DFT results

PET-OMat-S (machine-learned potential) predicts that intermetallic HfPt<sub>2</sub>Ni (No. 139) has a mean atomic volume of 15.4 Å3/atom.
r2SCAN meta-GGA predicts that ordered CdSe<sub>0.125</sub>S<sub>0.375</sub>Te<sub>0.5</sub> (No. 5) has a D<sub>calc</sub> of 5.402 g/cm3, a mean NN distance of 2.636 Å, a unit cell dimension a of 8.841 Å, a unit-cell parameter b of 12.46 Å, a lattice constant c of 8.843 Å and an interaxial angle β in the conventional cell of 90.01 degrees.